Computed values

Formula	Space group	Case	Functional	Remark	Result
tetragonal Co$_{3}$CuAl$_{4}$	P4/mmm	neutral aluminum vacancy defect (13-fold site), 32-atom cell	HSE06 hybrid DFT	-	density of electronic states g(E) within roughly 0.4 eV on either side of the Fermi level 0.186 states/eV per atom
chalcopyrite AgInS$_{2}$	-	selenium replacing silver, 1 in 8	r2SCAN meta-GGA	doubtful: a label or description may not fit the structure that was computed	mean distance between the dopant and its 4 nearest neighbours 2.896 Å
Sc4Co6InGa	P-3m1	-	DFT (PBEsol)	-	transverse elastic wave velocity in the polycrystal 2.548 km/s; Debye temperature (elastic) 351.9 K
Ni2Cu5Al	Pbam	neutral Ni vacancy, 32-atom cell, from the pure elements	HSE06 hybrid DFT	doubtful: it includes the strain energy of another functional's geometry	ΔE$_{f}$ 1.26 eV
hexagonal Ti$_{4}$GaC$_{2}$S	P-6m2	neutral titanium vacancy defect (site 1 of 2), 32-atom cell, from the pure elements	LAK	doubtful: it includes the strain energy of another functional's geometry	ΔE$_{f}$ 4.21 eV
Pb7S2Se2Te3	P-1	(110) surface, 8.5 Å film	HISS+SOC	-	theoretical E$_{gap}$ 1.00 eV
rhombohedral In$_{3}$GaTeSe$_{3}$	R3m	silicon replacing gallium, 1 in 4	HSE06+D3(BJ)	-	theoretical maximum bandgap in the neighbourhood of the Fermi energy 0.360 eV; theoretical electronic gap between occupied and empty levels 0.000 eV
tetragonal Ti$_{4}$FeRh	P4/mmm	-	DFT (PBEsol)	-	lowest optical phonon frequency at Γ (imaginary shown as negative) 108.6 cm^-1
tetragonal Sn$_{2}$Si$_{5}$C	I-4	-	GFN1-xTB (tight binding)	-	cell volume per atom 20.2 Å3/atom
monoclinic In$_{4}$Al$_{2}$B$_{2}$SbAs$_{7}$	Cm	-	r2SCAN meta-GGA	-	heat of formation -0.12 eV per atom
orthorhombic Ta$_{5}$Si$_{3}$	Fmmm	palladium replacing silicon (9-fold site), 1 in 12	HISS	-	density of electronic states g(E) within roughly 0.4 eV on either side of the Fermi level 0.214 states/eV per atom
monoclinic InGa$_{2}$P$_{3}$	C2	(100) slab, 17.7 Å film	HLE17	-	E$_{vac}$ − E$_{VBM}$ 6.49 eV
L10 VIr	P4/mmm	chromium replacing iridium, 1 in 16	r2SCAN meta-GGA	-	energy of substitution 1.33 eV
tetragonal TaW$_{4}$Mo$_{4}$	I4/mmm	(100) slab, 18.9 Å film	HSE12s	-	density of electronic states g(E) within roughly 0.2 eV on either side of the Fermi level 0.518 states/eV per atom
trigonal SbTe	P-3m1	rhenium replacing antimony (site 2 of 3), 1 in 18	HSE06 hybrid DFT	doubtful: it includes the strain energy of another functional's geometry	energy of substitution 1.51 eV
tetragonal Sc$_{2}$CoGa	P4/mmm	-	HSE06 hybrid DFT	-	density of electronic states g(E) within roughly 0.4 eV on either side of the Fermi level 0.344 states/eV per atom; degree of spin polarisation around E$_{F}$ 19.24 %; maximum site-projected spin moment 1.748 Bohr magnetons